crystal; symmetry; system; theory; remark; maximum local magnetic moment (LDA) [Bohr magnetons]
NdFe6Ga6; Immm; compare: mixture; DFT (LDA); 4f moments left out; 1.72